Computed values

Calculations on HfTi2W3N6 [P3m1, No. 156] with vdW-DF yield a near-Fermi-level density of states (DOS, window half-width ≈ 0.4 eV) of 0.381 states/eV per atom.

With LAK, we obtain for Pb2HfTiO6 [R3m] a theoretical band gap of 3.11 eV.

With Stillinger-Weber (force field), we obtain for ordered CdS0.5Se0.5 [R3m, No. 160] (+5.4% shear, axes [11-20] and [0001]) a strain energy Es of 7.960 meV per atom and a shear stress component of 1.796 GPa.

Calculations on W3ReS7Te [P3m1, No. 156] with r²SCAN+rVV10 (remark: doubtful: it includes the strain energy of another functional's geometry) yield an E_f of -0.73 eV per atom.

With HSE06@PBE, we obtain for LiNbO2 [P63/mmc] (at 1.5 GPa) a theoretical direct band gap of 2.422 eV.

Calculations on a two-dimensional crystal of HfMoTe4 (lattice parameters set to TiMoTe4 values) with LDA (VWN) (remark: doubtful) yield a near-Fermi-level density of states (DOS, window half-width ≈ 0.2 eV) of 0.478 states/eV per atom.

With HSE06@PBE, we obtain for Li8HfO6 [R-3, No. 148] (biaxially strained by -0.8% in the (0001) plane) a theoretical band gap of 7.36 eV.

Calculations on ordered CaHf0.5Zr0.5O3 [I4/m, No. 87] (lattice parameters set to Sr2HfZrO6 values) with HSE06@PBE yield a theoretical band gap of 5.81 eV.